Crystal  Case  Theory  Remark  Result
gaseous TiF2(NH2)  name: amidodifluorotitanium  CCSD(T)//ωB97X-D3(BJ)  not checked against measurements; a ground state's spin is unsure  adiabatic EA 0.48 eV; vertical detachment energy (VDE) of the anion 0.92 eV
the reaction MoO(C2H5)Cl2* + H* → MoOCl2* + C2H6* on Mo(110)  -  RPBE//rev-vdW-DF2  the saddle is only one stage's, and another may be higher; DFT didn't follow the whole path  activation barrier from reactants adsorbed at infinite separation 1.34 eV
a-InGaZnO₄  Zn atom (bonded to 4 O; 3.06 Å from the defect) at an O vacancy (charge +2; the missing O was bonded to 3 In and 1 Ga; nearest metals Ga at 2.1 Å, In at 2.3 Å, In at 2.4 Å, In at 2.5 Å and Zn at 3.1 Å)  HSE06 on r2SCAN geometries  such values missed their lab check; a learned potential made the glass; includes a lasting rearrangement of the glass  ⁶⁷Zn quadrupole coupling C_Q (eQV_zz/h) -24.9 MHz
a free-standing (111) film of 3 cation layers cut from polar orthorhombic (Pca21) ZrO2  polar axis c, bare  r2SCAN+rVV10  this method missed its lab check  cation layer 1–2 spacing change vs. bulk (layer 1 at the positive polar face) -1.1 %; cation layer 2–3 spacing change vs. bulk (layer 1 at the positive polar face) 0.0 %